tetragonal (P42/nmc) HfO2 with Y on 6.25% of the cation sites and compensating vacancies on 1.56% of the O sites, clamped to the polar phase's (111) plane at +3% biaxial strain, in its own lowest orientation, one quasi-random Hf30Y2O63 cell / r2SCAN+rVV10 (remark: the tetragonal cell is distorted, and is tetragonal only on average) / effective number of nearest neighbors of Y: 7.3 / mean bond distance of Y to its bonded neighbours: 2.324 Å / effective number of nearest neighbors of Hf: 6.5 / mean bond distance of Hf to its bonded neighbours: 2.132 Å / effective number of nearest neighbors of O: 3.3 / mean bond distance of O to its bonded neighbours: 2.142 Å
Y/Nb co-substituted Pca2₁ ZrO₂ (Y on 6.25% of cation sites, Nb on 6.25% of cation sites), (001)-oriented film at 0% biaxial strain, single Zr₂₈Y₂Nb₂O₆₄ special quasirandom structure / r2SCAN+rVV10 / effective number of nearest neighbors of Y: 6.8 / mean bond distance of Y to its bonded neighbours: 2.263 Å / effective number of nearest neighbors of Zr: 6.7 / mean bond distance of Zr to its bonded neighbours: 2.146 Å / effective number of nearest neighbors of Nb: 6.4 / mean bond distance of Nb to its bonded neighbours: 2.043 Å
Y/Ta co-substituted Pca2₁ Hf₀.₅Zr₀.₅O₂ (Y on 6.25% of cation sites, Ta on 6.25% of cation sites), fully relaxed, single Hf₁₄Zr₁₄Y₂Ta₂O₆₄ SQS / r2SCAN+rVV10 / effective number of nearest neighbors of Y: 6.8 / mean bond distance of Y to its bonded neighbours: 2.258 Å / effective number of nearest neighbors of Hf: 6.7 / mean bond distance of Hf to its bonded neighbours: 2.133 Å / effective number of nearest neighbors of Zr: 6.7 / mean bond distance of Zr to its bonded neighbours: 2.146 Å
polar orthorhombic (Pca21) ZrO2 with Y on 6.25% of the cation sites and compensating vacancies on 1.56% of the O sites, (001) film at -1% biaxial strain, one quasi-random Zr30Y2O63 cell / r2SCAN+rVV10 / effective number of nearest neighbors of Y: 6.4 / mean bond distance of Y to its bonded neighbours: 2.252 Å / effective number of nearest neighbors of Zr: 6.7 / mean bond distance of Zr to its bonded neighbours: 2.137 Å / effective number of nearest neighbors of O: 3.4 / mean bond distance of O to its bonded neighbours: 2.140 Å